First-principles data

crystal, symmetry, system, method, remark, result, measured
SnZn2SiO6, C2, "Bi_Sn center, on 1 of 4 sublattice sites", r²SCAN, -, net spin moment of the cell 1 μB; largest spin moment on one atom 0.203 μB, -
gamma-H4NBr, P4/nmm, -, DFT-LDA, -, bulk modulus 21 GPa, "H4NBr (cubic, Pm-3m): bulk modulus = 17.3 GPa (single crystal, 298 K)"
KO3I, P2_1/m, -, GGA-PBEsol, -, highest zone-centre vibration of the computed cell 773.3 cm⁻¹, -
HgCd6SeTe6, R3m, "neutral v_Te center (site 1 of 6), calculated in a cell of 42 atoms", HSE, -, calculated widest gap near the Fermi level 0.885 eV; calculated gap between filled and empty levels 0.885 eV, -
Y2O3, R-3c, -, HSEsol, -, calculated band gap 6.00 eV, Y2O3 (Ia-3): band gap = 5.8 eV
Sc3GeN2, P6_3/mmc, "As_N center, on 1 of 12 sublattice sites", GGA-PBEsol, -, substitution energy 3.57 eV, -
YbAu3, Pmmn, "(100) surface, 4.9 Å film", GGA-PBEsol, -, surface energy 0.90 J/m2, -
PdAuSn6Sb2, -, "(100) film, about 12 Å thick (on the ordered crystal's own axes)", BEEF-vdW, -, density of states within about 0.2 eV of the Fermi level 0.425 states/eV per atom, -
Ti2TaZn6, P6/mmm, "neutral Ti vacancy, 27-atom cell, from the pure elements", GGA-PBEsol, -, formation energy 2.14 eV, -
Ni2TiSi2, P4/nmm, "(100) face, 7.1 Å thick film", r²SCAN, -, work function 4.44 eV, -
Ni5Rh2Ir, I4/mmm, "Fe_Ir center, on 1 of 4 sublattice sites", GGA-PBEsol, -, density of states within about 0.4 eV of the Fermi level 1.599 states/eV per atom; spin polarisation near the Fermi level -20.32 %; net spin moment of the cell 15.54 μB; largest spin moment on one atom 2.706 μB, -
Pt7Sb, Fm-3m, "neutral Pt vacancy (next to 10 Pt and 2 Sb), 32-atom cell", rev-vdW-DF2, -, density of states within about 0.4 eV of the Fermi level 0.974 states/eV per atom, -
Ni2Hf2SiGe3, Pm, -, HSE, -, density of states within about 0.4 eV of the Fermi level 0.223 states/eV per atom; energy of mixing from HfNiSi2 and HfNiGe2 in the Cmcm structure 6.263 meV/atom, -
Os3Ag3K3I2Cl16, P1, two solute atoms far from each other, HSE, -, calculated gap between filled and empty levels 1.238 eV; net spin moment of the cell 6 μB; largest spin moment on one atom 1.371 μB, -
YLa2Mg, I-4m2, "neutral O_i center, calculated in a cell of 36 atoms", HSE, -, density of states within about 0.4 eV of the Fermi level 1.043 states/eV per atom, -
Ni2PtCo3, -, "(100) slab, ~11 Å thick, indexed on the ordered crystal's axes, outermost Ni replaced by Pd", HSE, "doubtful: the cells may be in different spin or electronic states, so their differences needn't come from the stated change", magnetic moment 1.30 μB/atom, -
Co6Sc2B, Fm-3m, "neutral Co_Sc center, calculated in a cell of 36 atoms", PBEsol+DMFT, -, largest lasting moment of a d shell in the paramagnet 0.780 μB; largest instantaneous moment of a d shell 1.632 μB, -
rutile HfO2, -, "neutral O_i center, 24-atom host supercell, Hf-rich regime", r²SCAN, -, formation energy 7.38 eV, -
PuK2Cl6, C2/m, "(110) face, 11.7 Å thick film", BEEF-vdW, -, magnetic moment 0.44 μB/atom, -
AlAg, C2/m, "neutral v_Al center (next to 4 Ag and 8 Al), 24-atom host supercell, Ag-rich regime", HSE, doubtful: it includes the strain energy of another functional's geometry, formation energy 0.80 eV, -
GaAl7Co2Rh2Ir4, R-3m, two solute atoms far from each other, r2SCAN+SOC, doubtful, density of states within about 0.4 eV of the Fermi level 0.370 states/eV per atom, -
tavorite CoLiSO4F, -, "neutral v_Li center, calculated in a cell of 32 atoms", r2SCAN+rVV10, -, net spin moment of the cell 13 μB; largest spin moment on one atom 2.844 μB, -
Ir3Si2, P-3m1, -, r2SCAN-L, -, calculated band gap 0.00 eV, -
Mg2Zn4S5N, Pc, far pair, HSE, -, calculated widest gap near the Fermi level 3.227 eV; calculated gap between filled and empty levels 0.000 eV, -
MoTa3As3P, Cm, -, GGA-PBEsol, -, lowest optical phonon at the zone centre (negative if imaginary) 106.7 cm⁻¹, -
SnCdSiO5, C2/c, "neutral v_Cd center, 48-atom host supercell, chemical potentials taken from the elemental phases", rev-vdW-DF2, doubtful: it includes the strain energy of another functional's geometry, formation energy 5.88 eV, -
Bi4Sc2Ba3, C2/m, "(010) face, 7.4 Å thick film", r²SCAN, -, ionization potential 3.48 eV, -
Ga6Zr10N, P-31m, -, HSE, -, density of states within about 0.4 eV of the Fermi level 0.597 states/eV per atom, -
HgZn3Se2Te2, Amm2, -, DFT-LDA, doubtful: it includes the strain energy of another functional's geometry, formation energy -0.40 eV/atom, -
AlSc5Mg4, P4/mmm, "(110) face, 7.4 Å thick film", r²SCAN, -, work function 3.89 eV, -
Co3MoSiGe3, P1, -, rMS-RPBEl, -, density of states within about 0.4 eV of the Fermi level 0.773 states/eV per atom, -
NpAsS, P4/nmm, "(100) face, 3.8 Å thick film", SOGGA, -, density of states within about 0.2 eV of the Fermi level 2.565 states/eV per atom; spin polarisation near the Fermi level 96.53 %; largest spin moment on one atom 3.707 μB, -